Simulation summary

formula & symmetry & case & theory & work function [eV] \\
\hline
hexagonal AlTi₄SiN₂ & P6̄m2 & (112̄0) facet, 7.4 Å thin film & r²SCAN+D3(BJ) & 3.39 \\
trigonal LaSr₂Te₃ & P3̄m1 & (112̄0) facet, 9.2 Å thin film & r²SCAN+SOC & 2.68 \\
Hf2Ta3 & C2/m & (001) surface, 5.8 Å film & DFT-PBEsol & 3.48 \\
MgB₂ & - & (101̄1)-oriented film, ~11 Å thick, outermost Mg replaced by Sc & DFT (LDA) & 3.97 \\